Simulation summary

## rhombohedral Al4 In3 P7 (R3m)
PBEsol results
directionally averaged long-wavelength refractive index: 3.050